## KAlTe2 (I4/mcm)
the study of doping limits (r²SCAN+rVV10, against HSE06's band edges) results
n-type Fermi-level pinning position below the conduction band edge: 0.40 eV

## Ca<sub>3</sub>Tl<sub>2</sub>Cl<sub>8</sub> (R-3m)
the study of doping limits (r²SCAN, against HSE06's band edges) results
n-type Fermi-level pinning position below the conduction band edge: 1.75 eV

## Ba<sub>3</sub>Zn<sub>3</sub>TeO<sub>14</sub>P<sub>2</sub> (P321)
the study of doping limits (r²SCAN, against HSE06's band edges) results
n-type Fermi-level pinning position below the conduction band edge: 1.35 eV

## lithium tantalate (Pnma)
the study of doping limits (r²SCAN, against HSE06's band edges) results
n-type Fermi-level pinning position below the conduction band edge: -0.10 eV

## NaLaC2O6 (No. 26)
the study of doping limits (r²SCAN, against HSE06's band edges) results
n-type Fermi-level pinning position below the conduction band edge: 2.48 eV
lowest Fermi level attainable by p-type doping, referenced to the VBM: 1.17 eV

## InCdAgS<sub>3</sub> (Cm)
the study of doping limits (r²SCAN, against HSE06's band edges) results
n-type Fermi-level pinning position below the conduction band edge: -0.03 eV
lowest Fermi level attainable by p-type doping, referenced to the VBM: 0.33 eV

## scandium carbodiimide (R-3c)
the study of doping limits (r²SCAN, against HSE06's band edges) results
n-type Fermi-level pinning position below the conduction band edge: 0.677 eV
lowest Fermi level attainable by p-type doping, referenced to the VBM: 1.84 eV

## SnTl<sub>2</sub>Li<sub>2</sub>Te<sub>4</sub> (Fmm2)
the study of doping limits (r²SCAN+rVV10, against HSE06's band edges) results
n-type Fermi-level pinning position below the conduction band edge: 0.66 eV

## GaInCuAgTe<sub>4</sub> (I-4)
the study of doping limits (r²SCAN, against HSE06's band edges) results
n-type Fermi-level pinning position below the conduction band edge: 0.30 eV
lowest Fermi level attainable by p-type doping, referenced to the VBM: -0.24 eV

## Sr<sub>5</sub>O<sub>4</sub> (I4/m)
the study of doping limits (r²SCAN, against HSE06's band edges) results
n-type Fermi-level pinning position below the conduction band edge: 0.44 eV
lowest Fermi level attainable by p-type doping, referenced to the VBM: -0.49 eV
min(n-type doping limit below CBM, p-type doping limit above VBM): -0.49 eV

## CuLa<sub>3</sub>SiSe<sub>7</sub> (P6<sub>3</sub>)
the study of doping limits (r²SCAN, against HSE06's band edges) results
n-type Fermi-level pinning position below the conduction band edge: 0.47 eV
lowest Fermi level attainable by p-type doping, referenced to the VBM: -0.11 eV
larger of the n-type and p-type doping limits: 0.47 eV

## RbYSe2 (P63/mmc)
the study of doping limits (r²SCAN, against HSE06's band edges) results
n-type Fermi-level pinning position below the conduction band edge: -0.83 eV
lowest Fermi level attainable by p-type doping, referenced to the VBM: -0.35 eV

## lithium nitrate (R-3c)
the study of doping limits (r²SCAN+rVV10, against HSE06's band edges) results
n-type Fermi-level pinning position below the conduction band edge: 0.71 eV
lowest Fermi level attainable by p-type doping, referenced to the VBM: 2.04 eV

## In4Te3 (Pnnm)
the study of doping limits (r²SCAN+rVV10, against HSE06's band edges) results
n-type Fermi-level pinning position below the conduction band edge: -0.045 eV
lowest Fermi level attainable by p-type doping, referenced to the VBM: 0.09 eV

## SrLaGaO4 (P212121)
the study of doping limits (r²SCAN, against HSE06's band edges) results
n-type Fermi-level pinning position below the conduction band edge: 1.77 eV
lowest Fermi level attainable by p-type doping, referenced to the VBM: 1.59 eV

## Sn2Sb2Se5 (P-3m1)
the study of doping limits (r²SCAN+rVV10, against HSE06's band edges) results
n-type Fermi-level pinning position below the conduction band edge: 0.31 eV
lowest Fermi level attainable by p-type doping, referenced to the VBM: -0.01 eV
min(n-type doping limit below CBM, p-type doping limit above VBM): -0.01 eV